DFT results

| crystal | case | method | remark | core-electron binding energy shift ΔCEBE of Ga 2p from the Ga mean in the defect-free film [eV] |
|---|---|---|---|---|
| amorphous InGaZnO4 of low density (4.75 g/cm³) | Ga atom (neighbours O at 1.79, 1.81, 1.84 and 1.84 Å; nearest metal In at 2.97 Å; 2.38 Å from the defect) at interstitial H (charge +1; as a hydroxyl; nearest metals Ga at 2.4 Å, Zn at 2.6 Å, Ga at 3.2 Å, In at 3.2 Å and Ga at 3.4 Å) | LAK ΔSCF on r²SCAN geometries | not checked against measurements; a learned potential made the glass; includes a lasting rearrangement of the glass; without the cell's charged background, about 0.2 eV higher per unit of positive charge | -0.17 |